DFT results

With HSE06, we obtain for a neutral vanadium antisite on the S site in Cs1 O8 S2 V1 [P-3] (36-atom simulation cell, with respect to the elemental phases) (remark: doubtful: it includes the strain energy of another functional's geometry) an energy of formation of -2.00 eV.
Calculations on the neutral Mo_S defect (site 3 of 6) in Mo1 S3 Se1 Ta1 [P3m1] (36-atom simulation cell, with respect to the elemental phases) with HSE06 (remark: doubtful: it includes the strain energy of another functional's geometry) yield an energy of formation of 3.91 eV.